zinc-blende AlAs in F-43m | r2SCAN | ε(0) 10.2 [experiment: static permittivity 10.06 (zincblende)]
MgAl2GeN4 in Pmn2_1, temperature: 300 | Boltzmann equation in r2SCAN | lattice thermal conductivity (κ_xx + κ_yy + κ_zz)/3 at 300 K in r2SCAN 88.6 W m-1 K-1 | 300 K lattice thermal conductivity (LTC) in the lowest-κ direction from r2SCAN Boltzmann transport calculations 83.68 W m-1 K-1 | lattice thermal conductivity anisotropy ratio κ_max/κ_min at 300 K (BTE, r2SCAN) 1.10 | mean phonon Γ/ω at 300 K (r2SCAN BTE) 0.30 % | off-diagonal fraction κ_OD/κ_L at 300 K (BTE, r2SCAN) 0.24 %
FeGeO3 clinopyroxene in C2/c | r2SCAN+U with the gap of HSE06, with independent particles | 193 nm k value of the film 0.50 | refractive index n of the film at 193 nm 2.14
MgZn2Te3 in Imm2, temperature: 300, mass of: Te, mass: 79.0 | Boltzmann equation in r2SCAN+rVV10, with Te's mass set to 79 | coherence fraction κ_C/(κ_P + κ_C) at 300 K from r2SCAN BTE calculations with one element's mass modified 0.84 % | 4-phonon to total scattering rate ratio τ_4ph⁻¹/τ_tot⁻¹ for heat-carrying modes with one element's mass rescaled (phonon BTE, r2SCAN, 300 K) 16.0 % | mean free path Λ_50 at which the normalized cumulative κ_lat reaches 0.5 (r²SCAN BTE, one element's mass modified, T = 300 K) 212.1 nm | BTE-calculated LTC along the a axis at 300 K using r2SCAN with one element assigned a different mass 11.29 W m-1 K-1 | b-direction κ_ph at 300 K from the Peierls–Boltzmann equation at the r²SCAN level, with one element assigned a different atomic mass 10.18 W m-1 K-1 | r²SCAN Boltzmann transport lattice thermal conductivity κ_lat along c at 300 K with an artificial mass for one element 10.12 W m-1 K-1
CaGaN in P4/nmm | r2SCAN | v_F (rms) 8.81 10⁵ m/s | unscreened plasma frequency along a 4.99 eV | plasma frequency ω_p along b 4.99 eV | Drude plasma frequency for E ∥ c 1.94 eV
GeMoO4 in I41md | r2SCANh (remark: the magnetic order is undecided) | largest atom-resolved magnetic moment 1.09 μ_B | J_s 0.38 T | energy by which FM order is favored over the best competing order 5 meV per magnetic atom
HfSnO4 in Cmmm | r2SCAN+U | κ_L along a at 300 K (BTE, r2SCAN+U) 27.13 W m-1 K-1 | b-axis lattice thermal conductivity κ_l at T = 300 K from Boltzmann transport theory at the r²SCAN+U level 25.41 W m-1 K-1 | κ_L along c at 300 K (r2SCAN+U, phonon BTE) 46.77 W m-1 K-1 | r2SCAN+U Boltzmann-transport lattice thermal conductivity κ_l along the highest-κ direction at 300 K 46.77 W m-1 K-1 | Λ_50 (r2SCAN+U phonon BTE, 300 K) 75.7 nm | κ_l,avg (300 K, isotopically pure, BTE, r²SCAN+U) 33.73 W m-1 K-1
NiAuGe2 in P-3m1 | r2SCAN | mean atomic volume 16.2 Å³ per atom
Al4Te2Se3 in C2/m | r2SCAN+rVV10 | shear modulus G 31 GPa | tensile modulus 80 GPa
AgCdAlTe3 in C222 | r2SCAN | crystallographic density D_x 5.43 g/cm^3 | decomposition energy (negative if stable) 15 meV atom⁻¹ | cohesive energy per atom 2.86 eV atom⁻¹
BiCu7O12 in Im-3 | r2SCAN+U | shear modulus G 95 GPa | tensile modulus 245 GPa
Y4GaGe3 in Pmm2 | r2SCAN | ρ_ph(300 K) along the best-conducting direction (r2SCAN, SOC-corrected where applicable) 15.92 μΩ-cm
SiTe2 in P-3m1 | LDA | crystallographic density D_x 6.03 g/cm^3 | decomposition energy (negative if stable) 40 meV atom⁻¹ | DOS(E_F) 0.54 per eV per atom [experiment: SiTe2 (CdI2 type, P-3m1): density 4.39 g/cm³ (pycnometry)]
SiSe in Pnma, (110) slab | r2SCAN+D4 | surface energy γ 0.24 J/m2
Mg2SnO4 in Cmc2_1 | r2SCAN0, of the electrons alone, at long wavelengths | double refraction 0.051 | refr. index 1.795
GaAlTe3 in Cc | HSE06 | E_form -0.49 eV atom⁻¹
HgInPSe in R3m | HSE06 | lattice thermal conductivity along the most conductive direction at 300 K from the Boltzmann transport equation with HSE06 3.42 W m-1 K-1
Mo3Zn2N in P4_132, (211) slab | r2SCAN | surface energy γ 2.27 J/m2
ZnGa2SiAs4 in I-42m | TASK | computed smallest vertical gap minus fundamental gap at the TASK level 0.12 eV
NaAg3O2 in Ibam | a photodiode's simulation (drift-diffusion, with HSE06's gap and AMSET on r2SCAN's bands) | photodiode cut-off frequency 1.13 GHz | bandwidth-efficiency product (BEP) 1.13 GHz | saturation current density J_sat 46.5 A/cm² | quantum efficiency η at λ = 355 nm 100 %
SrCoRuO3(O2) in P2_1/c | r2SCAN+U | mean atomic volume 12.3 Å³ per atom
Sn3WO6 in P6_3 | G0W0 from r2SCAN | G0W0 onset of fast impact ionisation for electrons 4.52 eV | G0W0 onset of fast hole-initiated impact ionisation 4.6 eV | hot-electron lifetime 15 eV above the conduction band edge (G0W0) 0.68 fs | computed G0W0 band gap used for the impact ionization rates 2.95 eV
BiInTe in Pbam | HSE06 | computed minimum direct energy gap 0.77 eV
MnRhZn6 in P4/mmm | r2SCAN | shear modulus G 61 GPa | tensile modulus 157 GPa
BaPt4As6 in C2/c | r2SCAN | computed band gap 0.39 eV
LiTi3O6 in C2/c, (310) slab | r2SCAN | work function φ 3.34 eV
Zr4In2N in I4_1/amd | PBEsol, from the Fermi surface | average Drude plasma frequency 1.63 eV
Ca2PtIrO6 in C2/m | r2SCAN | crystallographic density D_x 8.23 g/cm^3 | decomposition energy (negative if stable) 5 meV atom⁻¹ | cohesive energy per atom 5.23 eV atom⁻¹
Ba3WO6 in Fm-3m, gap: HSE06, wavelength: 450, height: 90 | MPB, on r2SCAN with the gap of HSE06 | minimum waveguide pitch (two guides, λ = 450 nm) 747 nm
Cu2ZnGeTe2S2 in C2 | r2SCAN+rVV10 with independent particles and HSE06's gap, at long wavelengths | independent-particle birefringence Δn in the long-wavelength limit 0.246 | long-wavelength refractive index (IPA) 3.15
CdGaSbS in R3m, temperature: 300, bands: hse06, carriers: electrons, doping: 18 | AMSET without the carriers' screening of phonons (r2SCAN's bands fitted to HSE06's, without spin-orbit coupling) | n-type carrier mobility at 300 K computed with AMSET 817 cm² V⁻¹ s⁻¹ | second-best-axis μ_n at 300 K computed with AMSET 762 cm² V⁻¹ s⁻¹ | polar optical phonon (POP) fraction of intrinsic electron scattering at 300 K 97 % | Fröhlich scattering rate for electrons in the pristine material at 300 K 15.3 per ps | AMSET electron mobility at 300 K for a carrier concentration of 10¹⁸ cm⁻³ 491 cm² V⁻¹ s⁻¹ | n-type electrical conductivity σ (n = 10¹⁸ cm⁻³, T = 300 K, AMSET) 79 S/cm
Hf2NbTe2 in I4/mmm | r2SCAN+D4 | crystallographic density D_x 9.61 g/cm^3 | decomposition energy (negative if stable) -36 meV atom⁻¹ | DOS(E_F) 0.43 per eV per atom